According to r2SCAN meta-GGA, BaN<sub>4</sub> in Pmmn has a net magnetic moment of 0.00 μB per atom.
According to DFT (PBEsol), Sc3Ni2Si7 in Cmmm has a net magnetic moment of 0.00 μB per atom.
According to HSE06 hybrid DFT, Mg6PdO8 in Fm-3m has a net magnetic moment of 0.00 μB per atom.
According to r2SCAN meta-GGA, CsHgSbTe<sub>3</sub> in P2<sub>1</sub>/m has a net magnetic moment of 0.00 μB per atom.
At the r2SCAN meta-GGA level, NaY<sub>2</sub>S<sub>3</sub> in P6<sub>3</sub>/mmc shows a net magnetic moment of 0.00 μB per atom.
According to r2SCAN meta-GGA, AlS in P2/m has a net magnetic moment of 0.00 μB per atom.
At the r2SCAN meta-GGA level, ordered SnTe<sub>0.25</sub>Se<sub>1.75</sub> in R3m shows a net magnetic moment of 0.00 μB per atom.
According to r2SCAN meta-GGA, AcVO<sub>4</sub> in I4<sub>1</sub>/a has a net magnetic moment of 0.00 μB per atom.
At the r2SCAN meta-GGA level, VW6O12 in P1 shows a net magnetic moment of 0.00 μB per atom.
According to r2SCAN meta-GGA, Sc<sub>2</sub>SiS in I4<sub>1</sub>/amd has a net magnetic moment of 0.00 μB per atom.
According to r2SCAN+rVV10, triclinic BiAl₂Sn₃P₂Se₄S₈I in P1, No. 1 has a net magnetic moment of 0.00 μB per atom.
According to DFT (PBEsol), Y<sub>4</sub>NiRh<sub>2</sub>Pd in R-3m has a net magnetic moment of 0.00 μB per atom.
According to r2SCAN meta-GGA, Ba5Co2N4 in P4/ncc has a net magnetic moment of 0.36 μB per atom.
At the r2SCAN meta-GGA level, Co7Ge in Fm-3m shows a net magnetic moment of 1.48 μB per atom.
According to r2SCAN0, Ba<sub>2</sub>Hg(BO<sub>3</sub>)<sub>2</sub> in Pbca has a net magnetic moment of 0.00 μB per atom.
At the r2SCAN+rVV10 level, In2TaW3O12 in Pn-3m shows a net magnetic moment of 0.00 μB per atom.
At the r2SCAN meta-GGA level, NaTiO2 in Fd-3m (remark: the magnetic order is undecided) shows a net magnetic moment of 0.00 μB per atom.
According to r2SCAN+rVV10, vacancy-ordered double perovskite Cs2TeCl6 in Fm-3m has a net magnetic moment of 0.00 μB per atom.
At the r2SCAN meta-GGA level, Ba<sub>2</sub>GeS<sub>4</sub> in Pnma shows a net magnetic moment of 0.00 μB per atom.
According to r2SCAN meta-GGA, KNbMo<sub>2</sub>Si<sub>6</sub>N<sub>12</sub> in P6<sub>3</sub>/mcm has a net magnetic moment of 0.00 μB per atom.
At the r2SCAN meta-GGA level, Fe<sub>3</sub>Co<sub>2</sub>NiSi<sub>2</sub> in P-4m2 shows a net magnetic moment of 1.42 μB per atom.
According to r2SCAN+rVV10, Cs2AgTaTe4 in P-1 has a net magnetic moment of 0.00 μB per atom.
According to r2SCAN meta-GGA, Ti<sub>3</sub>Be<sub>7</sub>Si<sub>2</sub> in R3m has a net magnetic moment of 0.00 μB per atom.
At the r2SCAN+U level, Au<sub>3</sub>Cr<sub>7</sub>O<sub>12</sub> in P-62m (remark: the magnetic order is undecided) shows a net magnetic moment of 0.00 μB per atom.
At the vdW-DF3-opt2 level, Hf<sub>2</sub>AsN<sub>2</sub> in R-3m shows a net magnetic moment of 0.00 μB per atom.
At the r2SCAN+rVV10 level, Au3Sn2 in R-3m shows a net magnetic moment of 0.00 μB per atom.
At the r2SCAN+rVV10 level, Tl<sub>2</sub>SnSb<sub>3</sub>O<sub>12</sub> in P312 shows a net magnetic moment of 0.00 μB per atom.
At the r2SCAN+rVV10 level, tetragonal Sr₃NdGe₄O₁₂ in P4/mmm (remark: 4f moments left out) shows a net magnetic moment of 0.00 μB per atom.
At the HSEsol level, ordered Hg<sub>0.5</sub>Zn<sub>0.5</sub>SiAs<sub>2</sub> in P222<sub>1</sub> shows a net magnetic moment of 0.00 μB per atom.
According to r2SCAN meta-GGA, FeIr7 in Fm-3m has a net magnetic moment of 0.00 μB per atom.
According to r2SCAN meta-GGA, Zr<sub>2</sub>H<sub>3</sub>S<sub>2</sub> in R-3m has a net magnetic moment of 0.00 μB per atom.
According to r2SCAN+rVV10, TlCu<sub>3</sub>Se<sub>2</sub> in C2/m has a net magnetic moment of 0.00 μB per atom.